At the PET-OMAD-S (machine-learned potential) level, Ga3AsSb2 (P3m1, No. 156) shows a bulk elastic modulus of 53 GPa.
According to r2SCAN, Na2LiSb (P6_3/mmc, No. 194) has an E_form of -0.64 eV/atom.